Computed values

When Cu2Au3Ba (P6/mmm) is calculated with TM, the average DOS within approximately ±0.2 eV of the Fermi level is 0.470 states/eV per atom.